Calculated properties

Hf at a Σ = 11 (332)[1-10] symmetric tilt GB in body-centred cubic Mo, areal solute density 1/0.93 nm⁻²
functional: RPBE
remark: the same calculation in r2SCAN missed its lab check
energy change on moving the solute from a substitutional site in bulk Mo to the most stable segregation site: -0.59 eV